DFT results

Compound & Symmetry & Case & Method & Remark & Result \\
\hline
elementary step CoH(PF3)4(ads) + H(ads) → Co(PF3)4(ads) + H2(ads) on the Si-terminated (111) surface of CoSi2 & - & - & rev-vdW-DF2 & this method missed its lab check; probably too high; only an estimate, as no saddle converged & activation barrier from the separately adsorbed reactants 1.52 eV \\
dissociative electron capture by gaseous CHFClI to give CHFI⁻ and atomic chlorine & - & - & PBE0-D3(BJ)//ωB97X-D3(BJ) & not checked against measurements & thermochemical threshold energy at 0 K 1.97 eV \\
orthorhombic disilicon dinitride oxide & No. 36 & O-site vacancy, overall spin moment 1 μB when the defect charge is +1, 0 μB when it is 0 & HSE & one charge is never the lowest (negative U); such energies were too low in their lab check & vertical emission energy if radiative (electron capture at charge +1) 3.77 eV; vertical photoionization energy (hole release from charge +1) 2.82 eV \\
vapor-phase elimination of atomic Cl from PF2Cl to give PF2 & - & - & r2SCAN-D4//ωB97X-D3(BJ) & not checked against measurements & bond dissociation energy at 0 K 3.68 eV \\